Calculated properties

[DD-r2SCAN] zinc-blende GaP, defect pair of a N atom occupying a P lattice site and the H interstitial, most favourable atomic arrangement for each defect charge (remark: not checked against measurements): lowest principal value of the elastic dipole (positive if it expands the crystal) (charge -1, Fermi level at the valence band top) = -11.7 eV, middle principal value of the elastic dipole (positive if it expands the crystal) (charge -1, Fermi level at the valence band top) = -10.1 eV, highest principal value of the elastic dipole (positive if it expands the crystal) (charge -1, Fermi level at the valence band top) = -9.7 eV
[PBEsol] θ-TaN (space group P-6m2), Au on Ta's site (remark: not checked against measurements): lowest principal value of the elastic dipole (positive if it expands the crystal) = 0.9 eV, middle principal value of the elastic dipole (positive if it expands the crystal) = 10.2 eV, highest principal value of the elastic dipole (positive if it expands the crystal) = 10.2 eV
[r2SCAN] hcp Ru (space group P63/mmc), Mg on Ru's site next to a vacancy of Ru, in the lowest form on its migration path (remark: a rival form or path lies close; the same calculation in PBEsol missed its lab check): lowest principal value of the elastic dipole (positive if it expands the crystal) = -4.7 eV, middle principal value of the elastic dipole (positive if it expands the crystal) = -3.7 eV, highest principal value of the elastic dipole (positive if it expands the crystal) = 0.4 eV
[PBEsol] BN (space group F-43m), interstitial H, in the lowest form on its migration path (remark: not checked against measurements): lowest principal value of the elastic dipole (positive if it expands the crystal) (charge -1, Fermi level at the valence band top) = 10.0 eV, middle principal value of the elastic dipole (positive if it expands the crystal) (charge -1, Fermi level at the valence band top) = 10.0 eV, highest principal value of the elastic dipole (positive if it expands the crystal) (charge -1, Fermi level at the valence band top) = 10.9 eV
[HSE06] alpha-Al2O3 (space group R-3c), interstitial F, in the lowest form on its migration path (remark: not checked against measurements): lowest principal value of the elastic dipole (positive if it expands the crystal) (charge -1, Fermi level at the valence band top) = 1.0 eV, middle principal value of the elastic dipole (positive if it expands the crystal) (charge -1, Fermi level at the valence band top) = 20.4 eV, highest principal value of the elastic dipole (positive if it expands the crystal) (charge -1, Fermi level at the valence band top) = 20.4 eV
[r2SCAN] β-Ga2O3, W atom occupying a Ga lattice site, most favourable atomic arrangement for each defect charge (remark: the supercell may bias an open shell's anisotropy; not checked against measurements): lowest principal value of the elastic dipole (positive if it expands the crystal) (charge +1, Fermi level at the valence band top) = 4.5 eV, middle principal value of the elastic dipole (positive if it expands the crystal) (charge +1, Fermi level at the valence band top) = 5.7 eV, highest principal value of the elastic dipole (positive if it expands the crystal) (charge +1, Fermi level at the valence band top) = 9.3 eV
[r2SCAN] zinc-blende SiGe (space group F-43m), interstitial H next to interstitial O, an ordered alloy, in its lowest form at each charge (remark: not checked against measurements): lowest principal value of the elastic dipole (positive if it expands the crystal) (charge +1, Fermi level at the valence band top) = 3.9 eV, middle principal value of the elastic dipole (positive if it expands the crystal) (charge +1, Fermi level at the valence band top) = 4.9 eV, highest principal value of the elastic dipole (positive if it expands the crystal) (charge +1, Fermi level at the valence band top) = 17.7 eV
[HSE06] β-Si3N4 (space group P63/m), interstitial Mn, in the lowest form on its migration path (remark: the supercell may bias an open shell's anisotropy; not checked against measurements): lowest principal value of the elastic dipole (positive if it expands the crystal) (charge 0) = 0.3 eV, middle principal value of the elastic dipole (positive if it expands the crystal) (charge 0) = 0.3 eV, highest principal value of the elastic dipole (positive if it expands the crystal) (charge 0) = 11.3 eV
[r2SCAN] Si-I, defect pair of the C interstitial and the N interstitial, most favourable atomic arrangement for each defect charge: lowest principal value of the elastic dipole (positive if it expands the crystal) (charge -1, Fermi level at the valence band top) = -1.8 eV, middle principal value of the elastic dipole (positive if it expands the crystal) (charge -1, Fermi level at the valence band top) = 4.2 eV, highest principal value of the elastic dipole (positive if it expands the crystal) (charge -1, Fermi level at the valence band top) = 25.2 eV
[r2SCAN] HfZrO4 (space group Pc), defect pair of a Si atom occupying a Hf lattice site and an O self-interstitial, chemically ordered alloy, most stable configuration at every charge state (remark: not checked against measurements): lowest principal value of the elastic dipole (positive if it expands the crystal) (charge -2, Fermi level at the valence band top) = -0.5 eV, middle principal value of the elastic dipole (positive if it expands the crystal) (charge -2, Fermi level at the valence band top) = 5.7 eV, highest principal value of the elastic dipole (positive if it expands the crystal) (charge -2, Fermi level at the valence band top) = 25.9 eV
[HSE06] Si2N2O (space group Cmc21), Al on Si's site, in its lowest form at each charge (remark: the supercell may bias an open shell's anisotropy; not checked against measurements): lowest principal value of the elastic dipole (positive if it expands the crystal) (charge 0) = 3.1 eV, middle principal value of the elastic dipole (positive if it expands the crystal) (charge 0) = 6.5 eV, highest principal value of the elastic dipole (positive if it expands the crystal) (charge 0) = 8.6 eV
[r2SCAN] 4H-SiC, defect pair of a Sb atom occupying a Si lattice site and a missing Si atom, in the lowest-lying minimum on its diffusion path (remark: a rival form or path lies close; the supercell may bias an open shell's anisotropy; not checked against measurements): lowest principal value of the elastic dipole (positive if it expands the crystal) (charge -2, Fermi level at the valence band top) = 7.7 eV, middle principal value of the elastic dipole (positive if it expands the crystal) (charge -2, Fermi level at the valence band top) = 17.5 eV, highest principal value of the elastic dipole (positive if it expands the crystal) (charge -2, Fermi level at the valence band top) = 25.5 eV
[r2SCAN] α-quartz SiO2 (space group P3221), Cr atom occupying a Si lattice site, most favourable atomic arrangement for each defect charge (remark: the supercell may bias an open shell's anisotropy; not checked against measurements): lowest principal value of the elastic dipole (positive if it expands the crystal) (charge 0) = 0.3 eV, middle principal value of the elastic dipole (positive if it expands the crystal) (charge 0) = 1.2 eV, highest principal value of the elastic dipole (positive if it expands the crystal) (charge 0) = 2.8 eV
[HSE06] monoclinic HfO2 (space group P21/c), Ni atom occupying a Hf lattice site, most favourable atomic arrangement for each defect charge (remark: the spin is unsure; the supercell may bias an open shell's anisotropy; not checked against measurements): lowest principal value of the elastic dipole (positive if it expands the crystal) (charge 0) = -10.3 eV, middle principal value of the elastic dipole (positive if it expands the crystal) (charge 0) = -2.6 eV, highest principal value of the elastic dipole (positive if it expands the crystal) (charge 0) = 2.7 eV
[HSE06] monoclinic ZrO2 (space group P21/c), interstitial F next to interstitial H, in its lowest form at each charge (remark: not checked against measurements): lowest principal value of the elastic dipole (positive if it expands the crystal) (charge 0) = -0.1 eV, middle principal value of the elastic dipole (positive if it expands the crystal) (charge 0) = 7.4 eV, highest principal value of the elastic dipole (positive if it expands the crystal) (charge 0) = 8.0 eV
[DD-r2SCAN] wurtzite GaN (space group P63mc), defect pair of a P atom occupying a N lattice site and a N self-interstitial, most favourable atomic arrangement for each defect charge (remark: not checked against measurements): lowest principal value of the elastic dipole (positive if it expands the crystal) (charge -1, Fermi level at the valence band top) = 27.8 eV, middle principal value of the elastic dipole (positive if it expands the crystal) (charge -1, Fermi level at the valence band top) = 28.7 eV, highest principal value of the elastic dipole (positive if it expands the crystal) (charge -1, Fermi level at the valence band top) = 31.1 eV
[RPBE] alpha-Ti, Pd on a lattice site (remark: the same calculation in PBEsol missed its lab check): lowest principal value of the elastic dipole (positive if it expands the crystal) = -2.6 eV, middle principal value of the elastic dipole (positive if it expands the crystal) = -2.6 eV, highest principal value of the elastic dipole (positive if it expands the crystal) = -2.2 eV
[DD-r2SCAN] zircon-type HfSiO4, Ti atom occupying a Hf lattice site, most favourable atomic arrangement for each defect charge (remark: not checked against measurements): lowest principal value of the elastic dipole (positive if it expands the crystal) (charge 0) = -11.1 eV, middle principal value of the elastic dipole (positive if it expands the crystal) (charge 0) = -11.1 eV, highest principal value of the elastic dipole (positive if it expands the crystal) (charge 0) = -9.3 eV
[DD-r2SCAN] bixbyite In2O3 (space group Ia-3), F on O's site next to Mg on In's site, in its lowest form at each charge (remark: the supercell may bias an open shell's anisotropy; not checked against measurements): lowest principal value of the elastic dipole (positive if it expands the crystal) (charge +1, Fermi level at the valence band top) = -2.5 eV, middle principal value of the elastic dipole (positive if it expands the crystal) (charge +1, Fermi level at the valence band top) = -2.0 eV, highest principal value of the elastic dipole (positive if it expands the crystal) (charge +1, Fermi level at the valence band top) = -0.6 eV
[HSE06] hexagonal La2O3 (space group P-3m1), Cr on La's site, in its lowest form at each charge (remark: the supercell may bias an open shell's anisotropy; not checked against measurements): lowest principal value of the elastic dipole (positive if it expands the crystal) (charge -1, Fermi level at the valence band top) = -5.7 eV, middle principal value of the elastic dipole (positive if it expands the crystal) (charge -1, Fermi level at the valence band top) = 2.0 eV, highest principal value of the elastic dipole (positive if it expands the crystal) (charge -1, Fermi level at the valence band top) = 3.1 eV
[DD-r2SCAN] diamond-cubic Ge (space group Fd-3m), defect pair of C on a lattice site and the F interstitial, most favourable atomic arrangement for each defect charge: lowest principal value of the elastic dipole (positive if it expands the crystal) (charge -1, Fermi level at the valence band top) = -9.4 eV, middle principal value of the elastic dipole (positive if it expands the crystal) (charge -1, Fermi level at the valence band top) = -8.7 eV, highest principal value of the elastic dipole (positive if it expands the crystal) (charge -1, Fermi level at the valence band top) = -8.3 eV
[DD-r2SCAN] cubic Y2O3 (space group Ia-3), interstitial H, in its lowest form at each charge (remark: not checked against measurements): lowest principal value of the elastic dipole (positive if it expands the crystal) (charge -1, Fermi level at the valence band top) = 2.3 eV, middle principal value of the elastic dipole (positive if it expands the crystal) (charge -1, Fermi level at the valence band top) = 4.1 eV, highest principal value of the elastic dipole (positive if it expands the crystal) (charge -1, Fermi level at the valence band top) = 4.1 eV
[RPBE] C54-TiSi2, C interstitial, in the lowest-lying minimum on its diffusion path (remark: a rival form or path lies close; not checked against measurements): lowest principal value of the elastic dipole (positive if it expands the crystal) = -2.4 eV, middle principal value of the elastic dipole (positive if it expands the crystal) = -1.0 eV, highest principal value of the elastic dipole (positive if it expands the crystal) = 13.5 eV
[HSEsol] rutile GeO2, Al atom occupying a Ge lattice site, most favourable atomic arrangement for each defect charge (remark: the supercell may bias an open shell's anisotropy; not checked against measurements): lowest principal value of the elastic dipole (positive if it expands the crystal) (charge 0) = -0.6 eV, middle principal value of the elastic dipole (positive if it expands the crystal) (charge 0) = 0.2 eV, highest principal value of the elastic dipole (positive if it expands the crystal) (charge 0) = 2.7 eV